K4Au2PBi (space group Amm2) by GGA-PBEsol => V/N 31 Å³ per atom
K<sub>2</sub>CaSn<sub>2</sub>S<sub>4</sub>(100) surface (space group C2/m, #12), 13.0 Å thick film by r2SCAN+D3(BJ) => computed band gap 1.4 eV
La<sub>3</sub>SbO<sub>7</sub> (space group Cmcm, #63), neutral lanthanum vacancy (V<sub>La</sub>) (7-fold site), 44 atoms/cell by HSE06 => average nearest-neighbor outward relaxation at the defect site 0.123 Å, max. displacement of host atoms 0.230 Å
AgCu(001) surface (space group P2<sub>1</sub>/m, #11), 17.9 Å thick film by r²SCAN => vacuum work function 4.3 eV
LaYAuSi<sub>3</sub> (space group Fmmm, #69), zinc on the gold site (Zn<sub>Au</sub>), 1 of 4 replaced by r²SCAN => energy of substitution 1.0 eV
GdH2O2Cl (space group P21/m), neutral Gd vacancy, 24-atom cell by DD-r2SCANH (remark: doubtful) => computed max. energy gap near E<sub>F</sub> 3.943 eV
fcc zirconium, neutral boron interstitial (B<sub>i</sub>), vs. pure elements, 27 atoms/cell by LDA (remark: doubtful: it includes the strain energy of another functional's geometry) => formation energy -0.9 eV
CaZn<sub>2</sub>GaAl (space group I-4m2, #119) by GGA-PBEsol => lowest optical phonon frequency at Γ (imaginary shown as negative) 105.7 cm⁻¹
full-Heusler FeCo<sub>2</sub>Ge, silicon on the germanium site (Si<sub>Ge</sub>), 1 of 8 replaced by PBEsol+DMFT => highest long-lived on-site d-electron moment in the paramagnetic (PM) phase 2.544 Bohr magnetons, largest instantaneous d-shell magnetic moment 2.736 Bohr magnetons
ZrNbRu<sub>2</sub> (space group Fm-3m, #225), neutral ruthenium-on-niobium antisite (Ru<sub>Nb</sub>), vs. pure elements, 32 atoms/cell by GGA-PBEsol => formation energy 0.7 eV
ordered Ge<sub>3.5</sub>Si<sub>3.5</sub>C (space group P1, #1), cobalt on the silicon site (Co<sub>Si</sub>) (site 2 of 7), 1 of 14 replaced by HSE06 (remark: doubtful: it includes the strain energy of another functional's geometry) => energy of substitution 1.1 eV
Ca<sub>2</sub>Pt<sub>2</sub>Sn (space group C2/m, #12), arsenic on the tin site (As<sub>Sn</sub>), 1 of 6 replaced by HSE06 => energy of substitution -0.3 eV
Ti<sub>7</sub>VSi<sub>8</sub> (space group Pmmm, #47), germanium on the silicon site (Ge<sub>Si</sub>) (next to 4 Si, 7 Ti and 1 V), 1 of 16 replaced by optPBE-vdW => N(E) within ~0.4 eV of E<sub>F</sub> 0.647 states/eV per atom
ordered Cs<sub>1.5</sub>KNa<sub>0.5</sub>As (space group C2/m, #12) by r²SCAN => V/N 47 Å³ per atom
Pb6SbSnS8 (space group P1), far pair by r²SCAN (remark: doubtful: it includes the strain energy of another functional's geometry) => pair binding energy (negative = bound) -0.030 eV
Sr<sub>2</sub>PdCuAs<sub>4</sub> (space group Amm2, #38) by r²SCAN => cell parameter a 4.640 Å, cell length b 4.462 Å, c-axis length 16.73 Å, density 6.186 g/cm3, average nearest-neighbour interatomic distance 2.679 Å, smallest interatomic separation 2.434 Å